Simulation summary

Formula & Symmetry & Method & Remark & Highest phonon wavenumber at q = 0 (without LO–TO splitting) [1/cm] \\
\hline
Cd$_4$ZnSTe$_4$ & R3m, no. 160 & PBEsol & without LO-TO splitting & 269 \\
GeSi$_4$ & C2/m, no. 12 & PET-OMAD-S (machine-learned potential) & without LO-TO splitting & 492 \\